SiH3(NMe2) adsorbed on hydroxylated bixbyite In2O3(111), with 3.4 bridging OH per nm², coverage 0.56 per nm², intact
functional: rev-vdW-DF2//r²SCAN+rVV10
remark: not checked against measurements; a bond of the surface opens
adsorption energy, defined as E(adsorbate/surface) − E(surface) − E(free adsorbate): -1.05 eV

atomic Cl adsorbed on fluorinated MgO(111), with 13.1 bridging F per nm², coverage 1.09 per nm²
functional: rev-vdW-DF2//r²SCAN+rVV10
remark: not checked against measurements
adsorption energy, defined as E(adsorbate/surface) − E(surface) − E(free adsorbate): -0.16 eV
adsorption energy with respect to 1/2 Cl2(g): 1.25 eV

hexafluorobutadiene adsorbed on amorphous SiO2 with 4.1 OH per nm², coverage 0.69 per nm², intact
functional: ωB97M-V//r²SCAN+rVV10
remark: the same calculation in r2SCAN+rVV10 missed its lab check; one small patch, and a learned potential made the glass; the surface is metastable, as it has a lower form
adsorption energy, defined as E(adsorbate/surface) − E(surface) − E(free adsorbate): -0.73 eV

SiMe3(NMe2) adsorbed on Mo(110), with half a layer of O in threefold hollows (2×1), coverage 0.89 per nm², intact
functional: rev-vdW-DF2
remark: not checked against measurements
adsorption energy, defined as E(adsorbate/surface) − E(surface) − E(free adsorbate): -0.73 eV